hybrid DFT (HSE06) gives CuBSSe (I212121) a formation enthalpy of -0.34 eV atom⁻¹.

PET-OMat-S (machine-learned potential) predicts that NbCrB8 (C2/m) has a formation enthalpy of -0.11 eV atom⁻¹.